ordered Rb0.5Na0.5SH (I4/m) | DFT-r2SCAN | volume: 21.1 Å³ per atom
nickel rhodium oxide NiRh2O4 (I4_1md) | r2SCAN+U | volume: 11.0 Å³ per atom